Calculated properties

compound	functional	remark	ΔE‡ for passage through the sheet from the physisorption well [eV]
one NH₃ molecule interacting with a free-standing graphene sheet with a naphthalene-shaped ten-atom vacancy whose 8 edge atoms are each bonded to one H atom	RPBE-D3(0) on r2SCAN+rVV10 geometries	r2SCAN+rVV10 missed its lab check on the few such cases measured; partly strain, at r2SCAN+rVV10's lattice constant	0.19